Simulation summary

Si–O bond cleavage in Si(OSiH3)2F-OSiH3 (a cluster model of SiO2) by OH⁻ in aqueous solution, 3 further explicit waters, etchant at 1 mol/L, associative path by ωB97M-V/C-PCM//B3LYP-D4 (remark: this method missed its lab check; no saddle was found, so a constrained structure stands in for it) → free energy of the Si–O bond-forming transition state TS1 relative to the isolated reactants at 25 °C 47.0 kJ/mol
gas-phase electron-impact dissociative ionization PCl + e⁻ → Cl⁺ + P + 2e⁻ by B2GP-PLYP-D3(BJ)//ωB97X-D3(BJ) (remark: not checked against measurements) → thermodynamic threshold energy at 0 K 16.16 eV